First-principles data

transition-state theory on rev-vdW-DF2//r2SCAN+rVV10 (no better than guessing on published processes) gives the initial uptake of RuO4 after the inhibitor butylamine (100 Pa; a layer with a one-molecule gap in each cell wherever it stays) on bare (100) face of TiN vs. amorphous SiO<sub>2</sub> with 4.1 OH per nm² (precursor partial pressure 10 Pa) (remark: this method missed its lab check on sticking probabilities; first steps on ideal surfaces, not a film's selectivity; one patch of a glass that a learned potential made; the limits are for a further step that takes 1 s or no time; the slab has a lower form; this approach missed its lab check on selectivity; uptake on TiN(100) is rough) a lower bound on log₁₀(r_TiN(100)/r_SiO<sub>2</sub>) at 150 °C of 12.2, a lower bound on log₁₀(r_TiN(100)/r_SiO<sub>2</sub>) at 250 °C of 10.7, a lower bound on log₁₀(r_TiN(100)/r_SiO<sub>2</sub>) at 350 °C of 9.6, an upper bound of the log10 uptake-rate ratio of TiN(100) to SiO<sub>2</sub> at 150 °C of 24.7, an upper bound of the log10 uptake-rate ratio of TiN(100) to SiO<sub>2</sub> at 250 °C of 23.1 and an upper bound of the log10 uptake-rate ratio of TiN(100) to SiO<sub>2</sub> at 350 °C of 21.9.